Computed values

r²SCAN predicts that Ti2AlB2 in P-6m2 has a thermal pressure coefficient at 300 K (r2SCAN) of 3.12 MPa/K.
r²SCAN gives 2H-aluminum monophosphide a thermal pressure coefficient at 300 K (r2SCAN) of 0.92 MPa/K.